DFT results

crystal; space group; system; functional; remark; result
Sb8Se3; C2/m; Br_Se (3-fold site), sublattice concentration 1/9; HSE06+D3(BJ); -; ΔE_sub 0.15 eV
AuSbS2 (010) surface; P-1; 11.6 Å thick film; DFT-r2SCAN; -; E_surf 0.34 J m⁻²
NiS2; Pnnm; (100) surface, 13.6 Å film; DFT (LDA); -; mean density of states in a window of roughly ±0.2 eV centred on EF 0.749 states/eV per atom
PdTi2Si2 (100) surface; P4/mbm; 9.3 Å thick film; DFT-r2SCAN; -; work function Φ 3.74 eV
AuZnPt2; C2/c; -; DFT (LDA); -; mean density of states in a window of roughly ±0.4 eV centred on EF 0.506 states/eV per atom
VCuMgO4; Cmcm; P_O (4-fold site), sublattice concentration 1/16; r2SCAN+rVV10; -; ΔE_sub 5.43 eV
Cu2CoRu (110) surface; P4/mmm; 5.3 Å thick film; DFT-PBEsol; -; "nearest-neighbor distance averaged over all atoms 2.445 angstrom; distance between the top and bottom atomic planes of the slab 3.506 angstrom; shortest interatomic contact 2.378 angstrom"
CuTa; P4/nmm; -; DFT-PBEsol; -; "mean density of states in a window of roughly ±0.2 eV centred on EF 0.756 states/eV per atom; avg. Fermi velocity vF 4.562 10⁵ m/s; polycrystalline shear modulus in the Voigt-Reuss-Hill approximation 43.29 GPa; E_VRH 120.8 GPa; second-order elastic constant C11 260.3 GPa; second-order elastic constant C12 165.7 GPa"
TiSTe; R-3m; -; rVV10; -; heat of formation -1.06 eV atom⁻¹
Pd5Ti3; P4/mmm; Ir_Ti (next to 9 Pd and 5 Ti), sublattice concentration 1/12; vdW-DF2; -; mean density of states in a window of roughly ±0.4 eV centred on EF 0.711 states/eV per atom
MoTaS3Se; Pmc21; sheet, layer count 1; DFT-r2SCAN; doubtful; work function Φ 6.07 eV
Ca3SrGe2 (010) surface; Pmc21; 9.0 Å thick film; HSE12s; doubtful: it includes the strain energy of another functional's geometry; E_surf 0.63 J m⁻²